First-principles data

Formula	Case	Functional	Remark	AR_↑ [fΩ m²]	Spin-down resistance-area product [fΩ m²]
manganese at the Σ13 (320) symmetric tilt boundary about the [001] axis in fcc copper	substituting for Cu, 4.34 solute atoms per nm²	LDA + Landauer transport	the same calculation in r2SCAN missed its lab check on pure metals' clean boundaries; what a magnetic solute adds depends strongly on the functional; may not be converged	0.303	0.899